First-principles data

Si52N56H16 supercell representing Si-rich amorphous SiN:H with 13 at% H, reaction Si-H + HF → Si-F + H2 of one molecule with one Si-H bond, at one 1.49 Å bond picked for a low product, with the attacked Si bonded to 1 H and 3 N, and the leaving H to 1 Si, at the transition state / r2SCAN+rVV10 (remark: the glass is a bond-switching model) / magnitude of the imaginary frequency with all other glass atoms fixed: 571 1/cm / internuclear distance r between the attacked silicon and the leaving hydrogen: 1.78 Å / distance of the molecule's fluorine atom from the attacked silicon atom: 2.29 Å / separation of the migrating hydrogen from the molecule-derived fluorine: 1.38 Å / distance between the leaving H and the transferred H: 0.85 Å